| compound | theory | shortest interfacial contact distance [angstrom] | interface dipole barrier [eV] |
|---|---|---|---|
| tetragonal Ta2B(101) on trigonal BaMg2As2(0001) | r2SCAN+rVV10 | 2.29 | 0.842 |